Formula & Space group & System & Theory & Calculated band gap [eV] \\
\hline
CdHgTe2 & P3m1 & (11-20) surface, 4.6 Å film & LDA & 1.85 \\
CdMgO2 & R-3m, #166 & (10-10) surface plane, 5.4 Å thick & HSE03 & 1.34 \\